At the PET-OMat-S+D3(BJ) (machine-learned potential) level, tetragonal CSi₅N₈ [I-4] shows an enthalpy of formation of -0.81 eV per atom. According to PET-OMAD-S (machine-learned potential), monoclinic Sn₄Cs₂Cl₅Br₅ [Cm] has an enthalpy of formation of -1.26 eV per atom. According to DFT (PBEsol), orthorhombic Li₂HOCl [Pnma] has an enthalpy of formation of -1.72 eV per atom. At the r2SCAN+D3(BJ) level, Al7PAs6 [R3] shows an enthalpy of formation of -0.62 eV per atom.